| crystal | space group | system | theory | remark | result |
|---|---|---|---|---|---|
| Ag substituting for one Ni atom at a depth of 1.7 Å in Ni/Si-terminated NiSi(111) | - | indices refer to a cell with b < a < c | RPBE on rescaled rev-vdW-DF2 geometries | the same calculation in rev-vdW-DF2 missed its lab check on pure metals; metastable, as the impurity lies lower away from the site | Ag-for-Ni substitutional energy E_subst (reference states: pure solid Ag, pure ferromagnetic solid Ni) 2.09 eV; E_segr from a like site at 4.0 Å depth to this site (negative if exothermic) -0.25 eV |
| indium phosphide (InP) | - | fluorine at an interstitial site (F_i), defect charge -1, carrier-phonon scattering not included | HSE06 (partly with r2SCAN force constants) + T-matrix and Boltzmann transport | the same calculation in r2SCAN missed its lab check on dopants that give free carriers; the defect's scattering is probably a little low | lattice thermal conductivity at 300 K for a defect concentration of 1 × 10¹⁷ cm⁻³ 71.6 W/(m K); κph (T = 300 K, n_def = 1 × 10¹⁸ cm⁻³) 70.8 W/(m K); κ_lat(300 K) at a defect concentration of 1×10¹⁹ cm⁻³ 64.1 W/(m K); lattice thermal conductivity at 300 K for a defect concentration of 1 × 10²⁰ cm⁻³ 39.2 W/(m K); kL (300 K, defect conc. 1e21 cm⁻³) 16.5 W/(m K) |
| hydroxylated rutile SnO2(110), with 4.7 terminal OH and 4.7 bridging OH per nm² | - | inhibitor layer of butanethiol (bound by BuSH + OH* → C4H9S* + H2O), 1.29 nm² cell | HSE06-D3(BJ)//r2SCAN+rVV10 | r2SCAN+rVV10 missed its lab check on layers' densities and losses; this layer may not form | maximum coverage before sites run out or added molecules gain over 0.5 eV less than the first 3.1 molecules per nm² |
| van der Waals stack of two identically oriented H-MoTe2 monolayers arranged as AbA BcB | - | under -2% biaxial strain, stacking listed bottom to top, anions in uppercase | r2SCAN+rVV10 | not checked against measurements | interlayer separation measured between the facing planes of atoms 3.619 angstrom; potential step ΔV (upper minus lower vacuum) -41.9 mV; rigid-layer shear (C) mode frequency 13.8 cm^-1; layer-breathing phonon frequency with the layers treated as rigid 23.1 cm^-1; energy splitting of the two highest occupied bands at K 48 meV; ⟨φ⟩_top − ⟨φ⟩_bottom (layer averages of the electrostatic potential at the atoms) -39.3 mV |
| rhombohedral perovskite lanthanum aluminate | - | hydrogen at an interstitial site (H_i), lowest formation energy configuration for each q | HSE06 | rough, as the host's stress is far from linear; not checked against measurements | relaxation volume for q = -1, EF at the VBM 6.3 Å3; defect relaxation volume in charge state -1 at EF = E_CBM 7.8 Å3; strain derivative of the defect formation energy, dE_f/dε, for biaxial tension in the (001) plane, q = -1, EF at the VBM -44 meV/%; rate of change of the formation energy with uniaxial-stress tensile strain along [100], q = -1, Fermi energy at the valence band edge, lowest value over orientations -158 meV/%; formation energy change per unit tensile strain under [100] uniaxial stress, highest value over orientations, q = -1, EF at the valence band maximum 75 meV/% |
| wurtzite beryllium oxide | P63mc, #186 | oxygen divacancy (VO–VO), lowest formation energy configuration for each q | r²SCAN | not checked against measurements | relaxation volume in charge state 0 -3.6 Å3; dE_f/dε for biaxial strain in the (001) plane, tension positive, q = 0 77 meV/%; formation energy change per unit tensile strain under [100] uniaxial stress, defect charge 0 29 meV/% |
| the reaction CCHCHCHCHCC* → CCHCHCCHCC* + H* on Ru(10-15) | - | - | r2SCAN+rVV10//rev-vdW-DF2 | the same calculation in rev-vdW-DF2 missed its lab check | activation energy from the adsorbed reactant 0.51 eV |
| amorphous GaZnO_x (Ga/Zn = 1/1) | - | Zn atom (neighbours O at 1.95, 1.97, 2.00 and 2.04 Å; nearest metal Ga at 2.97 Å; 2.4 Å from the defect) at an O vacancy holding one H (charge 0; as H on metal; the missing O was bonded to 2 Ga and 1 Zn; nearest metals Zn at 1.8 Å, Ga at 1.9 Å, Zn at 2.5 Å, Ga at 2.8 Å and Ga at 3.3 Å) | HSE06 on r2SCAN geometries | a learned potential made the glass; this form is never the stable one in HSE06 | Ns↑ − Ns↓ in the atom's PAW sphere 0.003 electrons; α minus β p-electron population in the atom's PAW sphere 0.002 electrons; atomic d spin population ρd within the PAW radius 0.001 electrons |
| hydroxyl-covered (0001) face of alpha-Al2O3 with 15.3 bridged OH groups/nm² | - | band of the Al-O stretch of OH bonded to two Al (mixed with the motion of the slab's own bonds; 2 modes per cell) at the reacting site after the step O-H* + O-HfCl3* → (O)2HfCl2* + HCl (earlier: HfCl4 binds at O-H and loses Cl as HCl), 1.4 nm² surface cell | PBEsol | not checked against measurements; the product may have lower forms; less sure, as it couples to atoms that were held | surface-normal component of the infrared intensity per cell 19 km/mol |
| Sc/GaS monolayer with one upper-face S monovacancy (one Sc atom, no substrate) | - | - | RPBE on r2SCAN+rVV10 geometries | not checked against measurements; leaving the opening costs more | barrier to cross the sheet from its most stable binding site 2.18 eV |
| m-zirconia | - | titanium on the zirconium site (TiZr), charge +1, spin 1/2, about C1 symmetry, nucleus: Ti with 7 O at 1.86 to 2.29 Å, part of the defect, 2.07 Å from the atom with the most spin | DD-PBE0 on HSE06 geometries | a lower, rearranged state exists | atomic spin population (Voronoi partitioning) -0.033 electrons |
| dissociative ionization of gaseous SiN by electron impact to form Si⁺ + N + 2 e⁻ | - | parent molecule: silicon mononitride | B2GP-PLYP-D3(BJ)//ωB97X-D3(BJ) | not checked against measurements | 0 K thermochemical threshold energy 12.28 eV |
| the gas-phase reaction Ru(chd)(CO)2 + Si(OOH)(OSiH3)3 → RuH(OOSi(OSiH3)3)(chd)(CO)2 | - | second reactant: a molecular model of a hydroperoxide; surface modeled: silica; chd: 1,3-cyclohexadiene | ωB97X-D3(BJ) | a species has a lower, rearranged form | ΔSr(T = 298 K, P = 1 bar) -222.5 J/(mol K); ΔZPE of reaction 0.0 kJ mol⁻¹ |
| reaction NH3* + Br* → NH2* + HBr* on Si-terminated tetragonal MoSi2(112) | - | - | rev-vdW-DF2 | not checked against measurements | reaction energy E_rxn, non-interacting separate adsorbates 1.20 eV |
| electron-impact fragmentation of RhBr(CO)3 gas into the anion RhBr(CO)2⁻ and the cation CO⁺ | - | - | ωB97M-V//ωB97X-D3(BJ) | not checked against measurements | 0 K thermochemical threshold energy 13.29 eV |
| an interstitial O2 molecule in amorphous Ga-Zn oxide (Ga:Zn = 1:5) | - | at a site beside a void where it rests at charge 0 as a triplet O2 molecule, with O bonded to Zn at 2.29 Å, and O bonded to Zn at 2.44 Å | r²SCAN | a learned potential made the glass; not checked against measurements, and a related check on crystals missed; one site in one model | (0/-) defect level below the bottom of the conduction band 0.59 eV |
| two-atom system of uncharged Pd and W in free space | - | best candidate found for the electronic ground state | scalar-relativistic r2SCAN | - | HOMO energy at 0.9 Å -4.61 eV; HOMO energy at 1 Å -4.54 eV; HOMO energy at 1.1 Å -4.37 eV; HOMO energy at 1.2 Å -4.28 eV; HOMO energy at 1.3 Å -4.02 eV; HOMO energy at 1.4 Å -3.32 eV |
| bare (100) face of TiN | - | reaction Mo(NtBu)2(NMe2)2 → Mo(NtBu)2(NMe2)* + NMe2* (Mo(NtBu)2(NMe2)2 = bis(tert-butylimido)bis(dimethylamido)molybdenum), surface cell area 1.78 nm² | r2SCAN+rVV10 | - | q_Bader of the reacting Ti atom at the transition state 1.91 e; q_Bader of the reacting Mo atom at the transition state 1.49 e; q_Bader of the reacting N atom at the transition state -1.20 e |
| α-cristobalite SiO2(101) with 4.9 single silanols per nm² | - | etch step (*NH)(*O)2SiF + CH3F(g) → (*NH)(*O)SiF2 + *OCH3 (CH3F breaking the Si-O back bond; NH in place of one of the site's O neighbours), 1.63 nm² cell | HSE06-D3(BJ)//r2SCAN+rVV10 | r2SCAN+rVV10 missed its lab check on barriers | ΔE‡ relative to the adsorbed reactants 3.56 eV; transition-state energy relative to the separated reactants 3.15 eV; Ea (reverse) 2.05 eV |
| gallium nitride (GaN) | - | defect pair of indium on the gallium site and a nitrogen vacancy (InGa–VN), μ_tot(q = +1) = 0 μB, μ_tot(q = 0) = 1 μB | HISS | the carrier changes its orbital on the way; such barriers missed their lab check, and real ones can be far lower | Marcus barrier for electron capture in charge state +1 0.02 eV |
| amorphous InGaZnO_x (In/Ga/Zn molar ratio 5/1/3) | - | Zn atom (bonded to 4 O; 3.03 Å from the defect) at interstitial H (charge +1; as a hydroxyl; nearest metals Zn at 2.6 Å, In at 2.8 Å, Zn at 2.8 Å, In at 2.9 Å and Ga at 3.0 Å) | r²SCAN | such values missed their lab check; a learned potential made the glass; includes a lasting rearrangement of the glass | QCC C_Q for Zn-67 23.5 MHz; asymmetry parameter η of the electric field gradient tensor 0.56 |
| polar orthorhombic (Pca21) ZrO2 with Lu on 12.5% of the cation sites and Ta on 12.5% of the cation sites | - | stress-free, one quasi-random Zr24Lu4Ta4O64 cell, uniform polarization reversal with oxygen crossing the cation planes, through Pbcm | r²SCAN | the same calculation in r2SCAN+rVV10 missed its lab check; real films switch at far lower fields | intrinsic Ec from the steepest slope of the path (forward) 15.7 MV/cm; intrinsic coercive field from max. dE/dP along the path, backward switching 16.1 MV/cm |
| polar orthorhombic HfO2 (space group 29) with cation-site Mg at 3.12% and compensating O vacancies on 1.56% of the O sublattice | - | film orientation (001), biaxial strain -3%, one Hf31MgO63 SQS, switching path: uniform, via tetragonal | r²SCAN | not checked against measurements | switching barrier Eb 75.5 meV per formula unit; total energy change on polarization reversal with the dopant configuration frozen 13.1 meV per formula unit; half the switched polarization along c 57.7 μC/cm² |
| one oxygen atom introduced into the amorphous MoN structure | - | not ZPE-corrected, lowest-energy site of one cell, surrounding Mo atoms at 1.96, 2.01 and 2.31 Å | RPBE on rescaled r2SCAN geometries | not checked against measurements; a most stable site has a host atom moved to another place, and a lower one may have been missed; a learned potential made the glass | solution energy E_sol at the lowest-energy site (per atom, referenced to triplet O2 gas) -2.67 eV |
| amorphous InGaZnO_x (In/Ga/Zn molar ratio 10/1/1) | - | O atom (neighbours Ga at 1.87 Å (which has 5 O), In at 2.09 Å (6 O), In at 2.19 Å (5 O)), quenched sample no. 3, free of defects, convolved with a 1 eV broadening function, energies calibrated on the observed peak of ZnO | r2SCAN with half a core hole | such values missed their lab check; a learned potential made the glass | oxygen K-edge XAS onset (0.25 Mb cross-section threshold) 531.49 eV; intensity-weighted mean energy of the O K-edge absorption (528–548 eV) 538.69 eV; O K-edge XAS peak position (1st of 3 peaks) 533.4 eV; hν at the 2nd of 3 O K-edge absorption maxima 535.3 eV; E_peak (O K-edge absorption, peak 3 of 3) 539.2 eV |
| a (001) superlattice of perovskite SrTiO3 and LaAlO3 | - | 1 and 1 cation planes in turn, stress-free, space group P4bm, pseudocubic axes a ≤ b | PBEsol on r2SCAN+rVV10 geometries | this method missed its lab check | high-frequency dielectric constant along a 5.42; relative permittivity at optical frequencies for E ∥ b 5.42; optical-frequency dielectric constant for E ∥ c 5.24 |
| substrate-free HfO2 film with a thickness of 6 cation layers, cut parallel to the (010) plane of the polar Pca21 crystal | - | clean slab with relaxed in-plane lattice vectors, areas from the initial (as-cut) cell, polar axis along [001] | one-shot HSE06 on r2SCAN+rVV10 orbitals and geometries | this method missed its lab check; the k-mesh can miss a band edge | IP (bulk VBM, average of both sides) 8.70 eV |
| gallium phosphide (GaP) | - | gallium–phosphorus divacancy (VGa–VP), -1 charge state, S = 1/2, symmetry close to Cs | HSE06 | this charge is never the stable one | total net spin on gallium atoms 0.75 electrons; total net spin on phosphorus atoms 0.25 electrons |
| amorphous-phase AlN | - | one N2 molecule, static, min.-energy site, 1 cell, d(center–nearest atom) = 2.27 Å in pristine glass, min. contact d(N···Al) = 2.11 Å | r2SCAN+rVV10 | a learned potential made the glass; for the intact gas, which may also react with the glass; the gas is partly an ion, which semilocal DFT favours | guest harm. vib. freq. (highest, glass fixed) 2220 cm^-1; 2nd highest harmonic frequency of the guest (host atoms fixed) 390 cm^-1; 3rd highest guest harmonic frequency in the frozen-host approximation 380 cm^-1; 4th highest harmonic frequency of the guest (host atoms fixed) 320 cm^-1; 5th highest harmonic frequency of the guest (host atoms fixed) 220 cm^-1; 6th highest harmonic frequency of the guest (host atoms fixed) 170 cm^-1 |
| BaRh2B2 | I4/mmm, #139 | r2SCAN-optimized geometry | r2SCAN + spin-orbit coupling + Boltzmann transport with a constant mean free path | the same calculation in r2SCAN missed its lab check; the mean Hall coefficient's sign depends on the scattering that is assumed | ordinary RH at 295 K (H ∥ a, low-field limit, negative if electron-like) -6.23 ×10⁻¹⁰ m³/C; weak-field ordinary Hall constant at 295 K for a c-axis field (positive if hole-like) 18.4 ×10⁻¹⁰ m³/C; ordinary Hall coefficient R0 in the weak-field limit at 295 K, averaged over directions (negative for electron-like carriers) 1.98 ×10⁻¹⁰ m³/C |
| diamond cubic Si | Fd-3m | Au on Si's site next to a vacancy of Si, charge -1, atom: Si with 4 Si at 2.34 to 2.36 Å, 3.8 Å from the defect | PBEsol ΔSCF on r2SCAN geometries | such values missed their lab check; one k-point can split like atoms by about 0.3 eV; the frozen core may make Si's shifts 10 to 20% too large | Si 2p BE shift vs. pristine crystal -0.38 eV |
| Zr(NO3)4 in the solid state | - | molecular crystal, space group P21/c, Z = 4 in the primitive cell, hypothetical structure based on the Ti analogue | rev-vdW-DF2 | - | mean distance between bonded zirconium and oxygen atoms 2.217 angstrom; shortest intermolecular oxygen–nitrogen contact distance 2.86 angstrom; closest intermolecular O···O contact 2.91 angstrom; closest intermolecular N···N contact 3.70 angstrom; shortest intermolecular zirconium–oxygen contact distance 4.06 angstrom |